Simulation summary

## VFeCoGe (space group P4mm)
r²SCAN results
theoretical band gap: 0.00 eV

## α-CF4
vdW-DF-C09 results
theoretical band gap: 11.45 eV